Simulation summary

| Formula | System | Method | Remark | Reaction energy at infinite separation of the adsorbed species [eV] |
|---|---|---|---|---|
| decomposition of C$_{2}$H$_{5}$* into CH$_{3}$CH* and H* over Ni/Si-terminated NiSi(010) (lattice constants ordered b < a < c) | - | rev-vdW-DF2 | not checked against measurements | -0.06 |
| surface reaction Ta(NH$_{2}$)(HI)I* → Ta(NH$_{2}$)I* + HI* on the N termination of ε-phase TaN(10-11) | - | RPBE//rev-vdW-DF2 | this method puts whole depositions too far uphill | -0.50 |
| the reaction N2* → 2 N* on Ru(0001) precovered with 11.8 F per nm² | 1.02 nm² cell | r²SCAN+rVV10//rev-vdW-DF2 | not checked against measurements | 0.24 |
| reaction SiF* + H* → HF* + Si* on Si-terminated hexagonal MoSi2(10-11) | - | r²SCAN+rVV10//rev-vdW-DF2 | not checked against measurements | 1.70 |
| surface reaction CH$_{3}$N(CH)CH$_{2}$_ads → CH$_{3}$NCH$_{2}$_ads + CH_ads at the Al/Rh-terminated (110) surface of RhAl | - | r²SCAN+rVV10//rev-vdW-DF2 | not checked against measurements | 0.39 |
| reaction NiCp(NO)* → Ni(Cp)* + NO* on Si-terminated NiSi2(111) | - | rev-vdW-DF2 | this method puts whole depositions too far uphill; the surface itself rearranges | -0.44 |
| AlHF* -> AlF* + H* on γ-TiAl(110) with Al termination | - | r²SCAN+rVV10//rev-vdW-DF2 | this method puts whole depositions too far uphill; the slab's lower magnetic state isn't used | -0.43 |
| the reaction Ta(C2H4)F4* → TaF4* + C2H4* on Al-terminated Al3Ta(110) | - | r²SCAN+rVV10//rev-vdW-DF2 | this method puts whole depositions too far uphill | 0.67 |